compound  symmetry  system  method  remark  mean electron effective mass [m_e]  expt.
MgCd<sub>3</sub>S<sub>2</sub>Se<sub>2</sub>  Cm, monoclinic  -3% biaxial strain in the (001) plane  r2SCAN  -  0.16  -
Ga<sub>5</sub>Al<sub>3</sub>Se<sub>8</sub>  P3m1, trigonal  -  r2SCAN  -  0.53  -
Cs<sub>2</sub>PtH<sub>3</sub>F<sub>3</sub>  Fmm2, orthorhombic  -  optB88-vdW  -  2.13  -
PbAl<sub>2</sub>HfO<sub>6</sub>  R32, rhombohedral  -  PBEsol  -  0.86  -
zinc silicon nitride  R3m, rhombohedral  -  TPSS  -  0.22  -
WMoS<sub>2</sub>Se<sub>2</sub>  P3m1, trigonal  -  GFN1-xTB (tight binding)  -  0.97  -
In2GaAl3N6  P31m  -2.4% uniaxial strain along [0001]  PBE  -  0.18  -
zirconium(IV) silicate  Ima2, orthorhombic  at 3 GPa  PBE  -  0.75  -
Al<sub>3</sub>As<sub>2</sub>Sb  Cm, monoclinic  -  LDA  doubtful  0.33  -
Ta<sub>3</sub>NbO<sub>10</sub>  Pm, monoclinic  -  PBEsol  -  0.57  -
YScAlN<sub>3</sub>  Imm2, orthorhombic  -  mBJ  doubtful  0.41  -
h-tungstic oxide  P6/mmm, hexagonal  at 3 GPa  LDA  -  0.24  WO3 (P21/c) at ambient pressure: electron mass = 0.9 m_e (298 K, approximate value)
Mg<sub>2</sub>BiCl  R3m, rhombohedral  -  PBE+D3(BJ)  doubtful: the gap is so narrow that the bands may be inverted  0.03  -
BaSrZr<sub>2</sub>O<sub>6</sub>  Fm-3m, cubic  -1.6% biaxial strain in the (001) plane  LDA  -  0.46  -
KMgSb  P4/nmm, tetragonal  -1.5% biaxial strain in the (001) plane  PBEsol  -  0.29  -
Zr3HfO8  Pmmm  -  r2SCAN  -  0.89  -